Simulation summary

Within MACE-MPA-0 (machine-learned potential), Ge3N4 in P31c is found to have an average volume per atom of 12.8 Å³ per atom.